crystal & space group & system & theory & vertical position with respect to the bulk-terminated step edge (positive upward) [Å] & Δx from the unrelaxed step edge (+x towards the lower terrace) [Å] & minimum S-Ru distance [Å] \\
\hline
Ru & P63/mmc, No. 194 & S adatom on the (0001) surface, (01-19) vicinal slab, no reconstruction, alternating A/B steps, avg. terrace width 10.5 Å, coverage: 1 S per 8.1 Å of step, site: hcp at B step (close-packed, triangular microfacet), S-Ru bonds: 1 edge + 2 terrace & DFT-PBEsol & 1.62 & -1.52 & 2.30 \\